1. strontium manganese niobium oxide Sr2MnNbO6 in #225: GGA-PBEsol (remark: doubtful) E_form -2.78 eV/atom
2. Zr3Au2In in P4/mmm, -1% uniaxial strain along [001]: r²SCAN-L DOS near EF (about ±0.2 eV) 0.915 states/eV per atom, uniaxial tensile stress (negative in compression) -0.707 GPa
3. CaNiSi2 in Cmcm: HSE E_form -0.57 eV/atom
4. Ti-Rh compound TiRh in #123, +2% (001) biaxial strain: r²SCAN (remark: doubtful) strain-induced change in total energy 6.057 meV per atom
5. Mg2Y3Al in P-3m1: PET-OMat-S (machine-learned potential) arithmetic mean of the Voigt and Reuss shear moduli 30.31 GPa, Hill-averaged Young's modulus 74.71 GPa, elastic tensor component C11 99.40 GPa, elastic tensor component C12 25.44 GPa, elastic tensor component C13 14.75 GPa, elastic tensor component C33 110.1 GPa
6. ordered Ba0.5Sr0.5GaF5 in #5: PET-MAD-S 1.6 (machine-learned potential) E_form -3.48 eV/atom
7. Ba-Ag-Ni-Al compound BaAgNiAl5 in #12: LDA computed bandgap 0.00 eV
8. HfN2Pr2S2 in #139: HSE (remark: doubtful) computed bandgap 1.49 eV